When Sc<sub>4</sub>O<sub>3</sub>S<sub>3</sub> (space group P2/m, monoclinic) (pressurized to 16 GPa) is calculated with r2SCAN meta-GGA (remark: doubtful: the cell's symmetry or starting geometry may have kept it from a lower structure), the longest distance from O to its first shell of neighbours is 2.162 Å and the change in volume is -13.49 %.